Calculated properties

Compound  Space group  System  Theory  Remark  Result
Zn4CuAg3  R-3m  -  optPBE-vdW  -  density of states within about 0.4 eV of the Fermi energy 0.276 states/eV per atom; alloy formation enthalpy from the Fd3̄m parent compounds ZnAg and ZnCu 20.09 meV/atom
Cs2TeCl4Br2  I4/mmm  neutral Br-on-Cl antisite, 36-atom cell, from the pure elements  r²SCAN  -  E_form 0.27 eV
Ba₂CdH₆  I4/mmm, tetragonal  zinc substituting for cadmium, 1 in 5  r2SCAN+SOC  -  energy of substitution -0.44 eV
Ge₃Pd₂  Pnma, orthorhombic  (001) facet, 12.6 Å film  optB88-vdW  -  vacuum work function 4.67 eV
Au₄Cu₂Zn₃  C2/m, monoclinic  (001) facet, 17.7 Å film  r2SCAN+SOC  -  vacuum work function 4.56 eV
NTi₄  Cmmm, orthorhombic  arsenic substituting for nitrogen, 1 in 6  HSE  doubtful: it includes the strain energy of another functional's geometry  energy of substitution 4.58 eV
Sr2CoGe2O7  P-421m  Ga substituting for Co, 1 in 4  SOGGA  doubtful: the moment doesn't fit the electron count, so bands are partly filled on this k-mesh  net spin magnetisation per cell 8.962 μB; highest spin magnetic moment among all atomic sites 2.492 μB
YScAuAg  P4mm  -  PET-OMAD-S (machine-learned potential)  -  minimum optical phonon frequency ω_min at the Γ point (imaginary modes negative) 76.68 cm⁻¹
TiRh2Ni  P4/mmm  neutral Ni-on-Rh antisite, 32-atom cell, from the pure elements  GGA-PBEsol  -  E_form 0.26 eV
Se₁₀Sn₂TiZr₂  C2/m, monoclinic  -  HSE06+D3(BJ)  -  theoretical largest Eg near the Fermi energy 0.740 eV; theoretical energy gap between occupied and unoccupied states 0.740 eV
CNP₂Ti₄  P3̄m1, trigonal  antimony substituting for phosphorus, 1 in 8  PET-MAD-S 1.6 (machine-learned potential)  -  energy of substitution 2.58 eV
Ir₂Pt  P3̄m1, trigonal  -  HISS  -  density of states within about 0.2 eV of the Fermi energy 0.750 states/eV per atom; ⟨vF⟩ 6.702 10⁵ m/s